Computed values

amorphous SiO₂ with 4.1 OH per 100 Å² of surface, reaction C3H9OSi* + H* → C3H10OSi at a full inhibitor layer of (dimethylamino)trimethylsilane (bound by SiMe3(NMe2) + H* → SiC3H9* + C2H7N; 2.8 per nm²), 1.45 nm² surface unit cell | transition-state theory on ωB97M-V//r2SCAN+rVV10 (remark: r2SCAN+rVV10 missed its lab check on layers' densities and losses; one patch of a glass that a learned potential made; the slab has a lower form; with estimated vibrations) | Arrhenius activation energy of desorption of the gaseous product (250 °C): 0.61 eV | log10 of the rate constant of desorption of the gaseous product in s⁻¹ (250 °C): 11.5
gaseous GaMe2(SMe), name: (methanethiolato)dimethylgallium | binary-encounter-Bethe (BEB) theory on Hartree-Fock orbitals with an ωB97M-V threshold (remark: not checked against measurements) | peak total electron-impact ionization cross section: 15.6 Å² | electron energy at the peak of the ionization cross section: 70 eV
Si₄₄N₆₂H₂₆ model of a-SiN:H with 20% hydrogen content, reaction Si-N + HF → Si-F + H-N of one molecule with one Si-N bond, one typical bond, r = 1.8 Å, θ(Si–N–Si) = 113°/140° to it, nearest neighbors of attacked Si: 4 N, of leaving N: 3 Si | PBE0-D3(BJ) on r2SCAN+rVV10 geometries (remark: the glass is a bond-switching model; the attacked bond doesn't fully break) | computed gap of the cell at Γ (in the product): 5.96 eV
bare Pt(111), C atom (in C8H10O2Ru; bonded to O and Ru, and to Pt of the surface; one of 2 alike) of the adsorbed product of the step Ru(dmbd)(CO)3 → Ru(dmbd)(CO)2* + CO* (dmbd = 2,3-dimethylbutadiene), coverage 0.94 per nm² | PBEsol ΔSCF on r2SCAN+rVV10 geometries (remark: not checked against measurements; the program warned about the relaxation's electronic state; the product may have lower forms) | core-level C 1s binding-energy shift (relative to C bonded to O and Ru in gaseous Ru(dmbd)(CO)3, after adding the adsorbate-free surface's work function): -1.27 eV
Nb((CH₃)₃CN)(N(CH₃)₂)3 + H₂O → Nb((CH₃)₃CNH)(N(CH₃)₂)3(OH) addition channel in the gas phase | ωB97X-D3(BJ) | reaction entropy at 298 K and 1 bar: -155.9 J/(mol K) | zero-point contribution to the reaction enthalpy: 11.7 kJ/mol
CH3CH2O adsorbed on Ru(0001) precovered with 1.3 PhEt per nm², 1.59 nm² cell, PhEt: ethylbenzene | rev-vdW-DF2 (remark: this method missed its lab check on clean surfaces; the clean surface's cell may differ in width) | change in adsorption energy from the clean surface (positive if weaker): 0.18 eV
InGaZnO4 (P2/m), Sn on In's site next to interstitial O, Ga and Zn ordered in rows, charge +1, on the In site with 6 O at 2.15 to 2.21 Å and the O site with 1 Ga at 1.94 Å and 3 In at 2.21 to 2.23 Å, atom: Sn with 6 O at 2.05 to 2.13 Å, part of the defect | PBEsol ΔSCF on r2SCAN geometries (remark: such values missed their lab check, which had only other elements) | core-level Sn 3d binding-energy shift (relative to Sn on Ga's site at charge +1): -0.30 eV
a parallel bilayer of SnS2 on HfS2 in AbC AbC stacking, sites lettered from the bottom, anions in capitals, strained to a common lattice | rev-vdW-DF2 with spin-orbit coupling (remark: not checked against measurements) | valence band maximum relative to the vacuum above (at Γ): -6.562 eV | share of the valence band maximum on layer 1 from the bottom: 99 % | share of the valence band maximum on layer 2 from the bottom: 1 % | conduction band minimum relative to the vacuum above (at M): -5.508 eV | share of the conduction band minimum on layer 1 from the bottom: 55 % | share of the conduction band minimum on layer 2 from the bottom: 45 %